| crystal | symmetry | case | functional | remark | result |
|---|---|---|---|---|---|
| ordered Hf0.5Zr0.5O2 | Pc, no. 7 | Ta at the Hf position paired with H in an interstitial position (Ta_Hf–H_i), ordered alloy, ground-state structure in each charge state | r2SCAN | the supercell may bias an open shell's anisotropy; not checked against measurements | slope of the formation energy with tensile biaxial strain in the (001) plane (charge -1, Fermi level at the valence band top) 54 meV/%; slope of the formation energy with tensile strain under uniaxial stress along [100] (charge -1, Fermi level at the valence band top) 46 meV/% |
| α-quartz GeO2 | - | F at the O position paired with Y at the Ge position (F_O–Y_Ge), lowest-energy structure taken separately for each charge | DD-r²SCAN | the supercell may bias an open shell's anisotropy; not checked against measurements | slope of the formation energy with tensile biaxial strain in the (001) plane (charge +1, Fermi level at the valence band top) -68 meV/%; slope of the formation energy with tensile strain under uniaxial stress along [100] (charge +1, Fermi level at the valence band top, minimum over orientations) -56 meV/%; slope of the formation energy with tensile strain under uniaxial stress along [100] (charge +1, Fermi level at the valence band top, maximum over orientations) 22 meV/% |